DFT (r2SCAN) run on CeU3B3C5 (Pmm2) (remark: doubtful: the cell and its end members may not have kept one structure) finished: energy of mixing from U4B3C5 and Ce4B3C5 in the Pmm2 structure = 8.766 meV/atom
optB86b-vdW run on Ce2U2B3C5 (Pmm2) (remark: doubtful: it includes the strain energy of another functional's geometry) finished: energy of mixing from U4B3C5 and Ce4B3C5 in the Pmm2 structure = 5.177 meV/atom